{"compound": "Pt2GeSn", "space_group": "Amm2", "method": "HSE06", "theoretical bandgap energy [eV]": 0.00}
{"compound": "SnSi3C2Ge2", "space_group": "Cm", "system": "at 3 GPa", "method": "r²SCAN", "DOS near E_F (about ±0.2 eV) [states/eV per atom]": 0.214}
{"compound": "double perovskite Cs2NaTbCl6", "method": "PBEsol+U+D3(BJ)", "Poisson's ratio from the Hill-averaged bulk and shear moduli": 0.269, "longitudinal wave speed c_L in a polycrystal [km/s]": 3.359, "transverse sound velocity v_t of the polycrystalline aggregate [km/s]": 1.889, "elastic Debye temperature θ_D [K]": 203.6}
{"compound": "NbCo3NiAg", "space_group": "R3m, #160", "system": "at 4 GPa", "method": "r²SCAN", "mean atomic volume [Å3/atom]": 12.5}